Simulation summary

Calculations on N_Si at the C-core 90° Shockley partial in the basal plane of SiC (P6₃mc) (4H polytype, Burgers vector 1/3⟨1-100⟩, line along ⟨11-20⟩, glide plane (0001), core structure: glide set, with the double-period reconstruction, one defect per 12.3 Å of line) with DFT (r2SCAN) yield a distance between N and its closest neighboring atom at the core, charge 0 of 1.52 Å, a Löwdin charge on N at the dislocation core in charge state 0 of -0.17 e, a m_Hirshfeld(N) at the dislocation core, q = 0 of 0.08 μB, a lowest-energy site to core center distance (q = 0) of 2.2 Å and an excess Voronoi volume, in the undecorated dislocation core, of the lowest-energy site for defect charge 0 of -2.3 %.